First-principles data

Q: What does hybrid DFT (HSE06) give for trivalent Ge center back-bonded to two Ge atoms and one O atom near the Ge(001)/Al$_2$O$_3$ interface (0.2 Å into the Ge from interface 2, the lower (001) face of Ge against Al2O3) (remark: one site in one model; a metastable level; this method failed its lab check on Si and SiC)?
A: The transition level above valence band of Ge (+1/0) is 0.36 eV, the transition level below conduction band of Ge (+1/0) is 0.31 eV, the transition level above valence band of amorphous Al2O3 (+1/0) is 2.61 eV, the transition level below conduction band of amorphous Al2O3 (+1/0) is 2.83 eV, the transition level above valence band of Ge (0/-1) is 0.15 eV and the transition level below conduction band of Ge (0/-1) is 0.51 eV.